Calculated properties

HISS + one-dimensional multiphonon theory with HSE06 coupling run on diamond-cubic Ge in Fd-3m, interstitial H, net spin 1 μB at charge 0 and 0 μB at charge -1, in a metastable form at charge 0 (remark: one charge is never the lowest (negative U); from an extrapolated curve; near or past the s-wave limit, so it only shows fast capture; such values missed their lab check badly, and real capture can be far faster) finished: direct multiphonon hole capture cross-section at 300 K, charge state -1 = 2.7e-13 cm²